First-principles data

r²SCAN run on tetragonal ClPtSe [No. 131] finished: ΔHf = -0.54 eV atom⁻¹
r2SCAN+U+rVV10 run on TlMoHBr6 [C2] finished: electric field gradient (EFG) Vzz at thallium nuclei = 8.56 ×10²¹ V/m², electric field gradient asymmetry η at the thallium nucleus = 0.56, electric field gradient (EFG) Vzz at molybdenum nuclei = 4.36 ×10²¹ V/m², electric field gradient asymmetry η at the molybdenum nucleus = 0.08, modulus of the molybdenum nuclear quadrupole coupling e²Qq/h = 2.32 MHz, frequency of the uppermost Mo NQR line = 0.695 MHz
r²SCAN run on orthorhombic CaO₅Sn₂ [No. 63] finished: electron effective mass mn* (density of states) = 0.30 m0, conduction band effective density of states Nc at 300 K = 4.2e+18 per cm³, energy distance from the lowest conduction band to the next = 1.86 eV, hole effective mass = 4.1 m0, mdh* = 8.6 m0, effective valence band density of states (300 K) = 6.3e+20 per cm³
r²SCAN run on CaMg6Ag4 [P-6m2] finished: B0 = 52 GPa
r²SCAN run on tetragonal CaIr₂Si [No. 141] finished: magnetic moment = 0.03 μB per atom
r²SCAN run on tetragonal Al₄Au₃RhY₂ [No. 115] (remark: metallic, and in good metals electrons carry most of the heat) finished: bulk/shear modulus ratio = 3.01, longitudinal elastic wave velocity (vl) = 4.39 km s⁻¹, shear sound velocity = 2.11 km s⁻¹, Debye velocity = 2.37 km s⁻¹, Debye temperature = 265 K, minimum phonon thermal conductivity = 0.67 W m-1 K-1
r2SCAN+rVV10 run on hexagonal Br₂Cl₁₂Sr₇ [No. 174] finished: splitting of the top two valence bands = 0.00 eV
HSE run on Cs2AgLaI6 [P-3m1] finished: calculated band gap = 3.37 eV
r²SCAN run on tetragonal GaRhZr₄ [No. 97] finished: Zr 4d contribution to N(EF) in states per eV per Zr atom = 0.78, Rh 4d contribution to N(EF) in states per eV per Rh atom = 0.31, Ga 4s contribution to N(EF) in states per eV per Ga atom = 0.032, Ga 4p contribution to N(EF) in states per eV per Ga atom = 0.18
r2SCAN+rVV10 run on monoclinic Ge₂SiTe₃Y₆ [No. 12] finished: DOS at EF = 0.11 per eV per atom
r²SCAN run on hexagonal HoInPt₂ [No. 194] finished: Pt–In nearest-neighbor distance = 2.74 Å, Ho–Pt nearest-neighbor distance = 2.98 Å
r2SCAN+rVV10 run on monoclinic tetrabromosilane [No. 14] finished: bulk/shear modulus ratio = 1.53, longitudinal elastic wave velocity (vl) = 2.06 km s⁻¹, shear sound velocity = 1.22 km s⁻¹, Debye velocity = 1.35 km s⁻¹, Debye temperature = 126 K, minimum phonon thermal conductivity = 0.24 W m-1 K-1
r²SCAN run on Pt2B [Fddd] finished: real dielectric function ε1(633 nm) = -6.7, imaginary dielectric function ε2(633 nm) = 20
r²SCAN run on LaCu2Sn [P63/mmc] finished: CIE 1976 lightness = 76, a* coordinate in CIELAB color space = -1, b* value = 1, colour coordinate C* (CIELAB) = 2
r²SCAN run on CsCl-type MnHg [Pm-3m] finished: real dielectric function ε1(633 nm) = -3.0, imaginary dielectric function ε2(633 nm) = 9.4
r²SCAN run on rhombohedral ordered Hf₀.₃₇₅Zr₀.₆₂₅N [No. 166] finished: volume per atom = 11.9 Å³/atom